When the reaction Ru(EtCp)(dmpd)* → Ru(CH3C(CH2)CHC(CH2)CH2)(EtCp)* + H* on Ru(10-15) precovered with 5.9 O per nm² (1.69 nm² cell, dmpd: 2,4-dimethylpentadienyl) is calculated with harmonic transition-state theory on optB88-vdW//rev-vdW-DF2 (remark: the same calculation in rev-vdW-DF2 missed its lab check on clean surfaces' barriers; the layer rearranges into a higher form than its reference, and a lower one may exist; the search may have missed a lower arrangement of the layer; may be too fast, as any rise to the separated fragments isn't counted), the log10 of the rate constant of the forward reaction in s⁻¹ at 200 °C is 2.9, the log10 of the rate constant of the forward reaction in s⁻¹ at 300 °C is 4.6 and the log10 of the rate constant of the forward reaction in s⁻¹ at 400 °C is 5.8. We ran harmonic transition-state theory on RPBE//rev-vdW-DF2 on CH3CH* dissociation to CH3C* + H* at the (100) surface of iridium and found that its log10 of the rate constant of the forward reaction in s⁻¹ at 200 °C is 12.0, its log10 of the rate constant of the forward reaction in s⁻¹ at 300 °C is 12.2, its log10 of the rate constant of the forward reaction in s⁻¹ at 400 °C is 12.4 and its log10(k_rev/s⁻¹) at 300 °C, per site at unit coverages is 4.2. We ran harmonic transition-state theory on rev-vdW-DF2 on CHCNH* dissociating to CHCN* + H* on Al/Cu-terminated θ-CuAl2(101) (remark: this method missed its lab check on barriers) and found that its log10 of the rate constant of the forward reaction in s⁻¹ at 200 °C is 3.1, its log10 of the rate constant of the forward reaction in s⁻¹ at 300 °C is 5.0, its log10 of the rate constant of the forward reaction in s⁻¹ at 400 °C is 6.4 and its log10(k_rev/s⁻¹) at 300 °C, per site at unit coverages is 1.5. When the reaction SiH4* → SiH3* + H* on Si-terminated CoSi2(111) precovered with 1.8 PF3 per nm² (1.12 nm² cell) is calculated with harmonic transition-state theory on rev-vdW-DF2 (remark: this method missed its lab check on clean surfaces' barriers), the log10 of the rate constant of the forward reaction in s⁻¹ at 200 °C is 6.7, the log10 of the rate constant of the forward reaction in s⁻¹ at 300 °C is 7.7, the log10 of the rate constant of the forward reaction in s⁻¹ at 400 °C is 8.3, the log10(k_rev/s⁻¹) at 300 °C, per site at unit coverages is 2.0 and the log10 of the unblocked reaction probability per gas-surface encounter at 300 °C (no blocking by the layer) is -3.9. When the reaction MoCp(CO)2(NO)* → Mo(cyclo[CCHCHCHCH])(CO)2(NO)* + H* on Mo(110) precovered with 6.8 O per nm² (1.75 nm² cell) is calculated with harmonic transition-state theory on RPBE//rev-vdW-DF2 (remark: an adsorbed state may be short-lived; the barrier may be too high, as the path starts above the reactants' lowest state; may be too fast, as any rise to the separated fragments isn't counted), the log10 of the rate constant of the forward reaction in s⁻¹ at 200 °C is -5.0, the log10 of the rate constant of the forward reaction in s⁻¹ at 300 °C is -1.7 and the log10 of the rate constant of the forward reaction in s⁻¹ at 400 °C is 0.6. We ran harmonic transition-state theory on RPBE//rev-vdW-DF2 on RhO2* dissociation to RhO* + O* at the (100) surface of rhodium and found that its log10 of the rate constant of the forward reaction in s⁻¹ at 200 °C is 8.8, its log10 of the rate constant of the forward reaction in s⁻¹ at 300 °C is 9.6, its log10 of the rate constant of the forward reaction in s⁻¹ at 400 °C is 10.2 and its log10(k_rev/s⁻¹) at 300 °C, per site at unit coverages is 9.9. When the reaction Ni(dmap)2* → Ni(CH3N(CH3)CH2C(CH3)O)(dmap)* + H* on Al/Ni-terminated NiAl(110) precovered with 12.2 Al per nm² (1.64 nm² cell, dmap: 1-dimethylamino-2-propoxide) is calculated with harmonic transition-state theory on rev-vdW-DF2 (remark: this method missed its lab check on clean surfaces' barriers; only an estimate, as no saddle converged; may be too fast, as any rise to the separated fragments isn't counted; further bonds break past the saddle), the log10 of the rate constant of the forward reaction in s⁻¹ at 200 °C is 0.4, the log10 of the rate constant of the forward reaction in s⁻¹ at 300 °C is 2.8, the log10 of the rate constant of the forward reaction in s⁻¹ at 400 °C is 4.6 and the log10 of the reaction probability per gas-surface collision at 300 °C is 0.0. We ran harmonic transition-state theory on RPBE//rev-vdW-DF2 on the reaction SiH3Br* → SiH3* + Br* on Si/Ti-terminated C54-TiSi2(131) (axes a < b < c) (remark: the saddle has no imaginary mode on a rigid slab; it probably has a faster way to split; the saddle is mainly another motion than the bond's breaking) and found that its log10 of the rate constant of the forward reaction in s⁻¹ at 200 °C is 7.6, its log10 of the rate constant of the forward reaction in s⁻¹ at 300 °C is 8.5, its log10 of the rate constant of the forward reaction in s⁻¹ at 400 °C is 9.1, its log10(k_rev/s⁻¹) at 300 °C, per site at unit coverages is -1.8 and its log10 of the reaction probability per gas-surface collision at 300 °C is -1.5. When the reaction Al(N(CH3)2)3Cl* → Al(N(CH3)2)3* + Cl* on Al-terminated D023-ZrAl3(110) is calculated with harmonic transition-state theory on optB88-vdW//rev-vdW-DF2 (remark: the same calculation in rev-vdW-DF2 missed its lab check on barriers), the log10 of the rate constant of the forward reaction in s⁻¹ at 200 °C is 6.7, the log10 of the rate constant of the forward reaction in s⁻¹ at 300 °C is 8.0, the log10 of the rate constant of the forward reaction in s⁻¹ at 400 °C is 8.9 and the log10(k_rev/s⁻¹) at 300 °C, per site at unit coverages is 3.6.